First-principles data

Task: estimate the r²SCAN result for substitutional Te in C in #227 (remark: this charge state isn't settled).
Answer: nearest-neighbour Te–C distance, charge state +2 1.86 Å, tellurium displacement from the lattice site in the +2 charge state 0.01 Å, nearest-neighbour Te–C distance, charge state +1 1.89 Å, tellurium displacement from the lattice site in the +1 charge state 0.14 Å, nearest-neighbour Te–C distance, charge state -1 1.98 Å and tellurium displacement from the lattice site in the -1 charge state 0.57 Å